Simulation summary

* TiZr3Ba4O12 [P4/mmm]: HSE06 with spin-orbit coupling where it matters, at 300 K electron density-of-states effective mass (HSE06) 1.18 m0
* InRbO2 [Pbca], carriers: electrons: HSE06 with spin-orbit coupling where it matters, at 300 K electron density-of-states effective mass (HSE06) 0.36 m0
* tetragonal perovskite TiBaO3: HSE06 with spin-orbit coupling where it matters, at 300 K electron density-of-states effective mass (HSE06) 1.18 m0
* Zn3Mg4O7 [Cmmm], carriers: electrons: HSE06 with spin-orbit coupling where it matters, at 300 K electron density-of-states effective mass (HSE06) 0.29 m0
* rock-salt ZnO [Fm-3m]: HSE06 with spin-orbit coupling where it matters, at 300 K electron density-of-states effective mass (HSE06) 0.23 m0
* SnHfBa2O6 [Fm-3m]: HSE06 with spin-orbit coupling where it matters, at 300 K electron density-of-states effective mass (HSE06) 0.36 m0
* ZnSrO2 [Pnma]: HSE06 with spin-orbit coupling where it matters, at 300 K electron density-of-states effective mass (HSE06) 0.35 m0
* SnGa2Mg3O8 [P2/m], carriers: electrons: HSE06 with spin-orbit coupling where it matters, at 300 K electron density-of-states effective mass (HSE06) 0.31 m0
* ilmenite-type ZnSnO3 [R-3]: HSE06 with spin-orbit coupling where it matters, at 300 K electron density-of-states effective mass (HSE06) 0.24 m0
* AgAcO2 [R-3m]: HSE06 with spin-orbit coupling where it matters, at 300 K electron density-of-states effective mass (HSE06) 0.62 m0
* BaSi4O9 [Ama2], carriers: electrons: HSE06 with spin-orbit coupling where it matters, at 300 K electron density-of-states effective mass (HSE06) 0.49 m0
* BeZnSi2N4 [Pmn21]: HSE electron density-of-states effective mass (HSE06) 0.44 m0, Nv*K* (electrons, HSE06) 1, HSE06 electron effective mass along the lightest direction 0.44 m0, effective mass m* of electrons along the axis of largest mass from the HSE06 hybrid functional 0.48 m0, smallest HSE06-calculated vertical energy difference between the electron band and the next band near the CB edge 0.82 eV, assured Nv*K* for electrons (HSE06) 1
* Ga2Mg3BaGe2O10ClF [P21], carriers: electrons: HSE06 with spin-orbit coupling where it matters, at 300 K electron density-of-states effective mass (HSE06) 0.40 m0
* Sr2(AsO4)Cl [Pbcm], carriers: electrons: HSE06 with spin-orbit coupling where it matters, at 300 K electron density-of-states effective mass (HSE06) 0.45 m0
* Mg4Sb2O9 [P-3c1], carriers: electrons: HSE06 with spin-orbit coupling where it matters, at 300 K electron density-of-states effective mass (HSE06) 0.36 m0
* SnMgO3 [Ibca]: HSE06 with spin-orbit coupling where it matters, at 300 K electron density-of-states effective mass (HSE06) 0.31 m0
* BeSiN2 [Pmc21]: HSE06 with spin-orbit coupling where it matters, at 300 K electron density-of-states effective mass (HSE06) 0.47 m0
* Mg4CdO5 [R-3m]: HSE06 with spin-orbit coupling where it matters, at 300 K electron density-of-states effective mass (HSE06) 0.49 m0
* Be2GeSi7O18 [P1], carriers: electrons: HSE06 with spin-orbit coupling where it matters, at 300 K electron density-of-states effective mass (HSE06) 0.68 m0
* BeSi4O9 [P42]: HSE06 with spin-orbit coupling where it matters, at 300 K electron density-of-states effective mass (HSE06) 0.52 m0
* Tl2Ge2O5 [C2], carriers: electrons: HSE06 with spin-orbit coupling where it matters, at 300 K electron density-of-states effective mass (HSE06) 1.19 m0
* Mg7Zn5O12 [P4/mmm]: HSE06 with spin-orbit coupling where it matters, at 300 K electron density-of-states effective mass (HSE06) 0.29 m0
* SrSi4O9 [Ima2]: HSE06 with spin-orbit coupling where it matters, at 300 K electron density-of-states effective mass (HSE06) 0.51 m0
* Be3SrO4 [P-62c]: HSE06 with spin-orbit coupling where it matters, at 300 K electron density-of-states effective mass (HSE06) 0.49 m0